Simulation summary

| compound | symmetry | case | theory | remark | ⁷³Ge hyperfine principal value A_1 (ordered by increasing magnitude) [MHz] | ⁷³Ge principal hyperfine coupling constant of intermediate magnitude [MHz] | principal ⁷³Ge HFCC of greatest magnitude [MHz] |
|---|---|---|---|---|---|---|---|
| rutile GeO2 | - | Ru_{Ge}, charge +1, spin 3/2, about D2h symmetry, nucleus: Ge with 6 O at 1.85 to 1.91 Å, 2.93 Å from the atom with the most spin, mean of 2 alike | HSE06 | the isotropic part lacks core polarization | -6.79 | -6.80 | -8.00 |
| diamond-cubic Ge | Fd-3m | Sb on Ge's site next to a vacancy of Ge, at the measured lattice, charge 0, spin 1/2, about Cs symmetry, nucleus: Ge with 4 Ge at 2.45 to 2.46 Å, 4.09 Å from the atom with the most spin, mean of 2 alike | HSE06 | the isotropic part lacks core polarization | -12.6 | -13.0 | -19.0 |
| zinc-blende SiGe | F-43m, No. 216 | Re_{Si}, an ordered alloy, charge 0, spin 1/2, about D2d symmetry, nucleus: Ge with 3 Si at 2.41 Å and 1 Re at 2.42 Å, 2.42 Å from the atom with the most spin, mean of 4 alike | HSE06 | the isotropic part lacks core polarization | 15.4 | 16.2 | 18.8 |